First-principles data

At the r²SCAN level, CuMg (Pm-3m) (strained +0.75% in shear between [001] and [110]) shows a theoretical band gap of 0.00 eV.
According to PBEsol, Sr2TiSnO6 (P4/mmm) has a theoretical minimum direct energy gap of 3.032 eV.